DFT results

According to PBEsol+DMFT, Ta2CrIr (P4/mmm) (-2.4% biaxial strain in the (001) plane) has a largest persistent d-electron local moment in the paramagnet of 0.000 μ_B, a maximum short-time (τ = 0) d-shell moment of 1.733 μ_B and a quasi-particle mass in units of the bare band mass of 1.035.